DFT results

| Compound | Symmetry | System | Theory | Remark | Result |
|---|---|---|---|---|---|
| CuLaS2 | P21/c | H interstitial defect (H_i) | r²SCAN with HSE06 band edges | further charges may be stable | (1+/1−) thermodynamic transition level above the valence band edge 1.06 eV; (1+/1−) thermodynamic transition level below the conduction band edge 1.13 eV |
| HZO | Pc | defect pair of La incorporated on the Hf sublattice and Ti incorporated on the Hf sublattice (La_Hf–Ti_Hf), ordered alloy phase | PBE0 | - | (0/1−) thermodynamic transition level above the valence band edge 1.19 eV; (1−/2−) thermodynamic transition level above the valence band edge 4.40 eV; (2−/3−) thermodynamic transition level above the valence band edge 5.62 eV |